When CaFe2Si2 in I4/mmm (-1% uniaxial strain along [100]) is calculated with hybrid DFT (HSE06), the magnetic moment per atom is 1.10 μB/atom. We ran WC on SrAl$_{2}$TiO$_{6}$ in #148 (remark: doubtful: it includes the strain energy of another functional's geometry) and found that its ΔE$_{f}$ is -3.07 eV atom⁻¹.